{"compound": "monoclinic LiBa3Zn4ScSi4TeO20", "space_group": "C2", "method": "DFT-r2SCAN", "elastic shear modulus [GPa]": 46, "Young's modulus (Y) [GPa]": 119}
{"compound": "LiGdCu2As2", "space_group": "P-3m1", "system": "(0001) surface, slab: large", "method": "RPBE", "energy of chlorine adsorption with the revised Perdew–Burke–Ernzerhof (RPBE) functional [eV]": -1.45}
{"compound": "κ-Co3AlC", "space_group": "Pm-3m", "method": "DFT-r2SCAN", "net spin moment [Bohr magnetons per atom]": 0.57}
{"compound": "Lu2Ir5B4", "space_group": "Fmmm", "system": "(021) surface", "method": "DFT-r2SCAN", "E_surf [J m-2]": 2.19}
{"compound": "monoclinic In8Se12S3", "space_group": "C2/c", "method": "r2SCAN+rVV10", "ρ_calc [g/cm3]": 5.20, "E_hull (compound itself excluded from the hull) [meV atom⁻¹]": 31, "atomisation energy per atom [eV/atom]": 3.31}
{"compound": "InGa2N3", "space_group": "Cmc21", "method": "DD-r2SCANH with spin-orbit coupling", "calculated band-gap energy [eV]": 2.67}
{"compound": "Cd2NiTeO6", "space_group": "P21/c", "method": "r2SCAN+rVV10", "ρ_calc [g/cm3]": 7.48, "E_hull (compound itself excluded from the hull) [meV atom⁻¹]": 1, "atomisation energy per atom [eV/atom]": 4.02}
{"compound": "cubic ZrTa3Si4", "space_group": "Pm-3m", "system": "NSP calculation", "method": "DFT-r2SCAN", "formation enthalpy [eV/atom]": -0.20}